Q: What does DFT (PBE) give for Ga2In6SbAs7 (Amm2) (remark: doubtful: it includes the strain energy of another functional's geometry)?
A: The energy of mixing from GaIn3As4 and GaIn3Sb4 in the Pmm2 structure is 4.272 meV/atom.